| Formula | Space group | System | Method | Remark | Energy of substitution [eV] |
|---|---|---|---|---|---|
| Zn2Sn2P3Sb | C2 | Se substituting for Sb, 1 in 4 | PET-MAD-S 1.6 (machine-learned potential) | - | -0.7 |
| tetragonal U2Co2In | P4/mbm, no. 127 | lanthanum-for-uranium substitution, 1 out of 12 | r2SCAN+rVV10 | - | -0.5 |
| L21 HfCo2Al | - | tantalum-for-hafnium substitution, 1 out of 8 | MACE-MPA-0 (machine-learned potential) | - | 0.3 |
| Mg2Si2P3As | C2 | Sb substituting for P (site 2 of 2), 1 in 12 | DFT-PBEsol | - | 1.1 |
| trigonal Sn2Sb2Se5 | P-3m1, no. 164 | silicon-for-antimony substitution, 1 out of 8 | rVV10 | - | 0.8 |
| hexagonal Ru3Rh | P63/mmc, no. 194 | platinum-for-ruthenium substitution, 1 out of 18 | DFT (r2SCAN) | - | 0.1 |
| cubic V6PtIn | Pm-3, no. 200 | palladium-for-platinum substitution, 1 out of 4 | SCAN+rVV10 | doubtful: it includes the strain energy of another functional's geometry | 1.9 |
| MgLaSc2Pd4 | R-3m | Ta substituting for Sc, 1 in 8 | PET-OMAD-S (machine-learned potential) | - | 1.8 |
| beta-MoGe2 | I4/mmm | Ni substituting for Ge, 1 in 18 | DFT-PBEsol | - | 1.2 |
| D022 TaPd3 | - | lead-for-tantalum substitution, 1 out of 9 | PET-OMat-S (machine-learned potential) | - | 0.9 |
| PdPtNi2Ge2 | P4mm | Ga substituting for Ge (next to 4 Ni, 1 Pd and 4 Pt), 1 in 8 | SevenNet-l3i5 (machine-learned potential) | - | -0.2 |
| PdAuNiSn2 | P3m1 | Bi substituting for Sn (next to 3 Ni and 3 Pd), 1 in 12 | AM05 | doubtful: it includes the strain energy of another functional's geometry | 1.0 |
| LaPd4Se2 | P42/mnm | Cl substituting for Se, 1 in 8 | PET-MAD-S 1.6 (machine-learned potential) | - | 0.7 |
| monoclinic lanthanum oxide | C2/m, no. 12 | nitrogen-for-oxygen substitution (6-fold site), -1% biaxial strain in the (11-20) plane, 1/18 doping | rSCAN | doubtful: it includes the strain energy of another functional's geometry | 5.3 |
| orthorhombic pentaniobium trisilicide | Fmmm, no. 69 | indium-for-silicon substitution (site 3 of 3), 1 out of 12 | DFT-PBEsol | - | 3.1 |
| orthorhombic LaIr2SnGe | Cmme, no. 67 | cobalt-for-iridium substitution (5-fold site), 1 out of 12 | DFT-PBEsol | - | 0.5 |
| tetragonal LaScIn | P4/nmm, no. 129 | cadmium-for-indium substitution, 1 out of 8 | hybrid DFT (HSE06) | - | 0.7 |
| trigonal Ta2Sn2S7Se | P3m1, no. 156 | antimony-for-sulfur substitution (site 1 of 7), 1 out of 28 | HSE06+D3(BJ) | - | 2.6 |
| monoclinic Hf2Zr2S3Se5 | Pm, no. 6 | tantalum-for-zirconium substitution (next to 1 S and 5 Se), 1 out of 4 | HSE06+D3(BJ) | doubtful: it includes the strain energy of another functional's geometry | 2.2 |
| trigonal Hf6GeAs2 | P31m, no. 157 | titanium-for-hafnium substitution (12-fold site), 1 out of 18 | hybrid DFT (HSE06) | doubtful: it includes the strain energy of another functional's geometry | -0.2 |
| La5Si3O | Fmmm | N substituting for O, 1 in 4 | DFT-PBEsol | - | 3.1 |
| triclinic Hg2Mo2O7 | P-1, no. 2 | vanadium-for-molybdenum substitution (site 1 of 2), 1 out of 8 | PET-MAD-S 1.6 (machine-learned potential) | - | -0.1 |
| orthorhombic Sc2Nb3Ge3 | Amm2, no. 38 | arsenic-for-germanium substitution (site 2 of 4), 1 out of 12 | rev-vdW-DF2 | doubtful: it includes the strain energy of another functional's geometry | -0.4 |
| monoclinic ZrNbSe2Te2 | P2/m, no. 10 | antimony-for-tellurium substitution, 1 out of 8 | r2SCAN+D3(BJ) | - | 1.2 |